Q: What does r2SCAN give for tetragonal Ga₂IrRuY (I4̄m2, tetragonal)?
A: The Y 4d projected DOS at the Fermi level (states/eV per Y atom) is 0.22, the Ru 4d projected DOS at the Fermi level (states/eV per Ru atom) is 0.30, the Ir 5d projected DOS at the Fermi level (states/eV per Ir atom) is 0.14, the Ga 4s projected DOS at the Fermi level (states/eV per Ga atom) is 0.014 and the Ga 4p projected DOS at the Fermi level (states/eV per Ga atom) is 0.22.

Task: estimate the r2SCAN result for trigonal ordered Ta₀.₅Nb₁.₅GaC (P3m1, trigonal).
Answer: Ta 5d projected DOS at the Fermi level (states/eV per Ta atom) 0.64, Nb 4d projected DOS at the Fermi level (states/eV per Nb atom) 0.73, Ga 4s projected DOS at the Fermi level (states/eV per Ga atom) 0.003, Ga 4p projected DOS at the Fermi level (states/eV per Ga atom) 0.14 and C 2p projected DOS at the Fermi level (states/eV per C atom) 0.064

Q: What does r2SCAN give for cubic Ag₄Al₄Sr₃ (I4̄3m, cubic)?
A: The Sr 4d projected DOS at the Fermi level (states/eV per Sr atom) is 1.49, the Ag 4d projected DOS at the Fermi level (states/eV per Ag atom) is 0.085 and the Al 3p projected DOS at the Fermi level (states/eV per Al atom) is 0.81.

Task: estimate the r2SCAN result for monoclinic GaNi₂Pt₆ (C2/m, monoclinic).
Answer: Ni 3d projected DOS at the Fermi level (states/eV per Ni atom) 0.87, Pt 5d projected DOS at the Fermi level (states/eV per Pt atom) 0.52, Ga 4s projected DOS at the Fermi level (states/eV per Ga atom) 0.073 and Ga 4p projected DOS at the Fermi level (states/eV per Ga atom) 0.13